DFT results

- SiTe$_{2}$ [I$\bar{4}$2d]: HSE06 hybrid DFT computed bandgap energy 1.6 eV
- SiCH2Cl2 [Cc]: r²SCAN+rVV10 atomic volume 16 A^3/atom
- Sn$_{2}$InYb$_{2}$ [P4bm]: r2SCAN meta-GGA ΔH$_{f}$ -0.6 eV atom⁻¹
- Rb2TlI3 [P-3m1]: r2SCAN meta-GGA atomic volume 48 A^3/atom
- ZrSmF$_{7}$ [P2$_{1}$/c]: r2SCAN meta-GGA (remark: 4f levels left out) computed bandgap energy 7.1 eV
- SnF$_{2}$ [C2/c]: rev-vdW-DF2 magnetization M 0.0 μB/atom
- Cu$_{3}$BO$_{3}$ [R32]: HSE06 hybrid DFT computed bandgap energy 1.2 eV
- Mg$_{2}$BiNa$_{3}$O$_{6}$ [C2/m]: r2SCAN meta-GGA ΔH$_{f}$ -2.0 eV atom⁻¹
- TiZr$_{3}$NaN$_{5}$ [C2/m]: DFT (PBEsol) average linear CTE at room temperature from full quasi-harmonic PBEsol calculations 8.4 ppm/°C, magnitude ratio of negative to positive mode contributions to the CTE at room temperature (PBEsol) 0.0 %
- ZrLuS$_{2}$ [R$\bar{3}$m]: r2SCAN meta-GGA mass per unit volume 7.38 g cm⁻³, formation energy ΔE$_{cp}$ relative to the most competing phases 151 meV atom⁻¹, cohesive energy per atom 5.81 eV atom⁻¹, density of states at the Fermi level 0.44 per eV per atom
- half-Heusler SnAuSc: HSE06 hybrid DFT computed bandgap energy 0.3 eV
- Li2Se2O5 [C2], temperature: 300: Boltzmann equation in PET-MAD, on a structure that the potential relaxed and DFT didn't isotropic average of the lattice thermal conductivity κ$_{l}$ at room temperature from MLP-based BTE calculations 2.31 W m⁻¹ K⁻¹, κ$_{L}$ along the highest-κ$_{L}$ direction (BTE, MLIP, 300 K) 3.77 W m⁻¹ K⁻¹, lowest directional lattice thermal conductivity at room temperature from the Boltzmann transport equation with a machine-learning interatomic potential 1.54 W m⁻¹ K⁻¹, ratio of κ$_{L}$ along the most conductive direction to that along the least conductive at room temperature (Boltzmann transport, ML interatomic potential) 2.44, average isotopically pure lattice thermal conductivity at room temperature (BTE, machine-learning potential) 2.32 W m⁻¹ K⁻¹, mean relative phonon linewidth at room temperature (BTE, machine-learning potential) 3.9 %